Simulation summary

Task: estimate the DFT-r2SCAN result for Sc2OS2 [P4/nmm] (+1.2% biaxial strain in the (001) plane).
Answer: energy difference ΔE with respect to the unstrained lattice 3.238 meV/atom and mean in-plane normal stress in the tension-positive convention 2.509 GPa

Task: estimate the SevenNet-l3i5 (machine-learned potential) result for Rh<sub>3</sub>Co intermetallic [#221] (+1.5% uniaxial strain along [110]).
Answer: energy difference ΔE with respect to the unstrained lattice 2.423 meV/atom and axial stress under uniaxial loading (tensile positive) 3.724 GPa

Task: estimate the PET-OMat-S (machine-learned potential) result for HfTiCr<sub>4</sub> intermetallic [#51] (-1.5% uniaxial strain along [100]).
Answer: energy difference ΔE with respect to the unstrained lattice 1.756 meV/atom and axial stress under uniaxial loading (tensile positive) -2.633 GPa

Task: estimate the DFT-HSE06 result for Ba₂LaRuO₆ [R3̄, no. 148] (+3% axial strain along [0001] at fixed cross-section) (remark: doubtful: two programs disagree under PBEsol).
Answer: energy difference ΔE with respect to the unstrained lattice 6.373 meV/atom

Task: estimate the MACE-MPA-0 (machine-learned potential) result for Zn2SSe [Cm] (-1% uniaxial strain along [100]).
Answer: energy difference ΔE with respect to the unstrained lattice 0.572 meV/atom and axial stress under uniaxial loading (tensile positive) -0.828 GPa

Q: What does DFT-PBEsol give for Sr<sub>3</sub>Mg<sub>2</sub>Ag<sub>2</sub>Bi<sub>4</sub> intermetallic [#164] (-2.4% biaxial strain in the (0001) plane)?
A: The energy difference ΔE with respect to the unstrained lattice is 12.54 meV/atom and the mean in-plane normal stress in the tension-positive convention is -2.813 GPa.

Task: estimate the DFT-r2SCAN result for SnZn<sub>2</sub>Ag<sub>4</sub>SiO<sub>8</sub> [#1] (-0.8% biaxial strain in the (100) plane).
Answer: energy difference ΔE with respect to the unstrained lattice 0.779 meV/atom and mean in-plane normal stress in the tension-positive convention -0.974 GPa

Q: What does PET-OMat-S (machine-learned potential) give for Ti3Ni2Zn [P4/mmm] (+1.5% shear strain between [001] and [110])?
A: The energy difference ΔE with respect to the unstrained lattice is 0.553 meV/atom and the τ is 0.824 GPa.